SrCaRu2O6 (Pmc21); r2SCAN; C11: 336 GPa; C12: 128 GPa; C13: 119 GPa; C22: 277 GPa; C23: 167 GPa; C33: 280 GPa
Hf2Nb2C3 (C2/m); r2SCAN; C46: -11.2 GPa
Ti5BSb3 (P63/mcm); r2SCAN; C11: 242 GPa; C12: 77.1 GPa; C13: 64.7 GPa; C33: 237 GPa; C44: 83.8 GPa
Y5Rh4In (P4/mmm); r2SCAN; C11: 148 GPa; C12: 71.2 GPa; C13: 80.6 GPa; C33: 115 GPa; C44: 38.5 GPa; C66: 34.1 GPa
Sc6CS5 (C2/m); r2SCAN; C11: 198 GPa; C12: 54.9 GPa; C13: 66.8 GPa; C22: 194 GPa; C23: 65.9 GPa; C33: 188 GPa
BaAg2Al2 (I4/mmm); r2SCAN; C11: 89.5 GPa; C12: 20.3 GPa; C13: 39.4 GPa; C33: 65.6 GPa; C44: 31.8 GPa; C66: 6.9 GPa
C16H30CrO4P2 (P-1); r2SCAN+rVV10; C44: 7.9 GPa; C55: 9.4 GPa; C66: 5.7 GPa; C14: -0.1 GPa; C15: 0.0 GPa; C16: 0.9 GPa
AgZn6Al2 (C2/m); r2SCAN; C44: 65.2 GPa; C55: 43.6 GPa; C66: 42.7 GPa; C15: 25.3 GPa; C25: -3.7 GPa; C35: 35.4 GPa
Nb5Ga3 (I4/mcm); r2SCAN; C11: 334 GPa; C12: 88.4 GPa; C13: 117 GPa; C33: 274 GPa; C44: 94.0 GPa; C66: 103 GPa
Nb4Ir3Pt (P2/m); r2SCAN; C46: 44.7 GPa
Sr2AlSn2 (Ibam); r2SCAN; C44: 11.2 GPa; C55: 17.6 GPa; C66: 12.6 GPa
Ca2Cu2Si3 (Cmcm); r2SCAN; C11: 153 GPa; C12: 35.8 GPa; C13: 43.0 GPa; C22: 173 GPa; C23: 42.2 GPa; C33: 179 GPa